[HISS] NaPrTiO4 [P4/nmm], S substituting for O (5-fold site), 12.5% S: net spin moment of the cell = 4 μB, largest spin moment on one atom = 1.932 μB
[DFT-HSE06] L12 Pd3Sn, Ni atom occupying a Pd lattice site (Ni_Pd), site fraction 1/24 (remark: doubtful: it includes the strain energy of another functional's geometry): substitution energy = 0.90 eV
[r2SCAN+SOC] (10-10) Li2IrSi3 surface [P63/mmc, no. 194], film 8.6 angstroms in thickness: density of states within about 0.2 eV of the Fermi level = 0.275 states/eV per atom
[DFT-HSE06] (10-11) Na3Bi surface [P-3c1, no. 165], film 10.3 angstroms in thickness: electron affinity = 3.11 eV
[DFT-PBEsol] Be3ZnTe2S2 [Cmm2, no. 35]: hole mass (harmonic mean over directions) = 0.326 m_e, shear modulus (Hill average) = 42.23 GPa, Young's modulus (Hill average) = 105.7 GPa, highest zone-centre vibration of the computed cell = 566.0 cm⁻¹, energy of mixing from Be3ZnTe4 and Be3ZnS4 in the P-43m structure = 87.60 meV/atom, Poisson's ratio (Hill average) = 0.251
[DFT (LDA)] TiAuZnGa [Pmmm, no. 47], neutral Au-site vacancy (V_Au), cell size N_atoms = 32: density of states within about 0.4 eV of the Fermi level = 0.662 states/eV per atom
[DFT-r2SCAN] (100) RhAg2Zn5 surface [I4/mmm, no. 139], film 7.8 angstroms in thickness (remark: doubtful): density of states within about 0.2 eV of the Fermi level = 0.251 states/eV per atom
[r2SCAN-L] laitakarite (Bi4Se3), In atom occupying a Bi lattice site (In_Bi) (6-fold site), site fraction 1/16: computed gap between filled and empty levels = 0.000 eV
[r2SCAN+rVV10] Ni2Ag2In5Bi [P3m1], (11-20) surface, 9.0 Å film: work function = 4.16 eV
[PET-OMAD-S (machine-learned potential)] RhZnSn [F-43m]: longitudinal speed of sound in a polycrystal = 3.962 km/s, transverse speed of sound in a polycrystal = 1.475 km/s, elastic Debye temperature = 188.7 K
[vdW-DF-cx] (11-20) ScAgGe surface [P-6m2, no. 187], film 8.6 angstroms in thickness (remark: doubtful: it includes the strain energy of another functional's geometry): surface energy = 1.54 J/m²
[HSE12s] (0001) trigonal Na3InCl6 surface [P-31c, no. 163], film 18.5 angstroms in thickness (remark: doubtful: it includes the strain energy of another functional's geometry): surface energy = 0.11 J/m²